DFT results

* dried a-SiO2 with strained, exposed Si atoms and 1.4 free OH groups per nm², C atom (bonded to 2 H, N and C; one of 4 alike) of intact adsorbed Hf(NEtMe)4, surface concentration Γ = 0.69 nm⁻²: HSE06 ΔSCF on r2SCAN+rVV10 geometries (remark: its lab check passed, but had no case like this; one small patch, and a learned potential made the glass; the surface is metastable, as it has a lower form; at best metastable, as a reacted form is lower) core-level C 1s binding energy (from the vacuum level of the adsorbate-free surface, calibrated to one measured line) 291.05 eV
* Ru(0001) (clean surface), C atom (bonded to 3 H and C; one of 2 alike) of intact adsorbed acetone, surface concentration Γ = 0.99 nm⁻²: RPBE ΔSCF on r2SCAN+rVV10 geometries core-level C 1s binding energy (from the Fermi level, calibrated to one measured line) 284.42 eV
* p(2×2)-O/Ir(111) (0.25 ML, fcc hollow), C atom (in CH3; bonded to 3 H, and to O of the surface) of reacted AlMeCl2 (split into AlCl2 (on Ir and O) and CH3 (on O)), surface concentration Γ = 0.98 nm⁻²: PBEsol ΔSCF on r2SCAN+rVV10 geometries (remark: its lab check passed, but had no case like this; other products may be lower) core-level C 1s binding energy (from the Fermi level, calibrated to one measured line) 285.24 eV
* clean RuAl(110), C atom (bonded to 3 H and C) of intact adsorbed acetic acid, surface concentration Γ = 1.00 nm⁻²: PBEsol ΔSCF on r2SCAN+rVV10 geometries (remark: its lab check passed, but had no case like this) core-level C 1s binding energy (from the Fermi level, calibrated to one measured line) 285.07 eV
* clean amorphous InGaZnO4, C atom (in C6H18N3Si; bonded to 3 H and N; C-N 1.45 Å; one of 5 alike) of reacted SiH(NMe2)3 (split into C6H18N3Si (on O and Zn) and H (on Ga)), surface concentration Γ = 0.86 nm⁻²: PBEsol ΔSCF on r2SCAN+rVV10 geometries (remark: its lab check passed, but had no case like this; one small patch, and a learned potential made the glass; other products may be lower) core-level C 1s binding energy (from the vacuum level of the adsorbate-free surface, calibrated to one measured line) 291.71 eV
* Mo(110) (clean surface), C atom (bonded to 3 H and C; one of 3 alike) of intact adsorbed NEt3, surface concentration Γ = 0.89 nm⁻²: PBEsol ΔSCF on r2SCAN+rVV10 geometries (remark: its lab check passed, but had no case like this; the hole is probably overscreened in this small cell; a charge-transfer final state, so the main line may lie higher) core-level C 1s binding energy (from the Fermi level, calibrated to one measured line) 285.64 eV
* Cu(111) (clean surface), C atom (bonded to F and 2 C, and to Cu of the surface; one of 2 alike) of intact adsorbed hexafluorobutadiene, surface concentration Γ = 1.14 nm⁻²: RPBE ΔSCF on r2SCAN+rVV10 geometries (remark: its lab check passed, but had no case like this) core-level C 1s binding energy (from the Fermi level, calibrated to one measured line) 286.16 eV
* amorphous Al2O3 bearing 7.2 fluorine atoms per square nanometer, C atom (bonded to 2 H, C and S) of intact adsorbed EtSH, surface concentration Γ = 0.90 nm⁻²: HSE06 ΔSCF on r2SCAN+rVV10 geometries (remark: its lab check passed, but had no case like this; one small patch, and a learned potential made the glass; the surface is metastable, as it has a lower form; a bond of the surface opens) core-level C 1s binding energy (from the vacuum level of the adsorbate-free surface, calibrated to one measured line) 292.28 eV
* clean GaN(10-10), C atom (in C3H9Si; bonded to 3 H and Si; C-Si 1.91 Å) of the adsorbed product of the step SiMe3(NMe2) → SiMe3* + NMe2*, surface concentration Γ = 1.01 nm⁻²: r2SCAN ΔSCF on r2SCAN+rVV10 geometries (remark: its lab check passed, but had no case like this; the product may have lower forms) core-level C 1s binding energy (from the vacuum level of the adsorbate-free surface, calibrated to one measured line) 289.35 eV
* hydroxylated monoclinic HfO2 (-111) facet with 2.3 terminal OH and 2.3 μ-OH groups per nm², C atom (bonded to 2 H, N and C; one of 4 alike) of intact adsorbed Hf(NEtMe)4, surface concentration Γ = 0.76 nm⁻²: PBEsol ΔSCF on r2SCAN+rVV10 geometries (remark: its lab check passed, but had no case like this) core-level C 1s binding energy (from the vacuum level of the adsorbate-free surface, calibrated to one measured line) 290.26 eV
* bare CoSi2(111), ending in a Si-Co-Si trilayer, C atom (bonded to 3 H and Pt; 5.5 Å above the adsorbate-free surface's top heavy atom; one of 2 alike) of intact adsorbed Pt(MeCp)Me3, coverage 0.91 per nm²: RPBE ΔSCF on r2SCAN+rVV10 geometries (remark: its lab check passed, but had no case like this; a charge-transfer final state, so the main line may lie higher) core-level C 1s binding energy (from the Fermi level, calibrated to one measured line) 284.32 eV
* OH- and H-passivated Si(100)-2×1 (one of each per dimer, OH lining one side of the row and H the other), C atom (in C2H4O2; bonded to 3 H and C) of reacted acetic acid (inserted into a surface Si-Si bond), surface concentration Γ = 0.85 nm⁻²: HSE06 ΔSCF on r2SCAN+rVV10 geometries (remark: other products may be lower) core-level C 1s binding energy (from the vacuum level of the adsorbate-free surface, calibrated to one measured line) 289.61 eV
* hydroxylated monoclinic ZrO2(-111), with 4.5 bridging OH per nm², C atom (in C4H13N2OZr; bonded to 3 H and N; one of 4 alike) of the adsorbed product of the step O-Zr(NMe2)3* + H2O → O-Zr(NMe2)2(OH)* + HNMe2 (earlier: Zr(NMe2)4 binds at O-H and loses NMe2 as HNMe2), coverage 0.75 per nm²: HSE06 ΔSCF on r2SCAN+rVV10 geometries (remark: its lab check passed, but had no case like this; the product may have lower forms) core-level C 1s binding energy (from the vacuum level of the adsorbate-free surface, calibrated to one measured line) 290.11 eV
* W(110) (clean surface), C atom (in C8H13Pt; bonded to H, 2 C and Pt) of reacted Pt(MeCp)Me3 (split into C8H13Pt (on W) and CH3 (on W)), surface concentration Γ = 0.88 nm⁻²: RPBE ΔSCF on r2SCAN+rVV10 geometries (remark: its lab check passed, but had no case like this; other products may be lower) core-level C 1s binding energy (from the Fermi level, calibrated to one measured line) 284.37 eV
* gaseous (tert-butyl)tris(dimethylamido)tin (Sn(tBu)(NMe2)3), C atom (bonded to 3 H and C; one of 3 alike), free molecule: PBEsol ΔSCF on r2SCAN+rVV10 geometries core-level C 1s binding energy (from the vacuum level, calibrated to one measured line) 290.33 eV, core-level C 1s binding-energy shift (relative to C bonded to 4 H in gaseous CH4) -0.51 eV
* 4H-SiC(0001) surface with one OH bonded to each topmost Si atom, C atom (in C6H18HfN3; bonded to 3 H and N; one of 6 alike) of the adsorbed product of the step O-H* + Hf(NMe2)4 → O-Hf(NMe2)3* + HNMe2, surface concentration Γ = 1.02 nm⁻²: HSE06 ΔSCF on r2SCAN+rVV10 geometries (remark: its lab check passed, but had no case like this; an idealized termination; the product may have lower forms) core-level C 1s binding energy (from the vacuum level of the adsorbate-free surface, calibrated to one measured line) 290.03 eV, core-level C 1s binding-energy shift (relative to the substrate's own line) 2.18 eV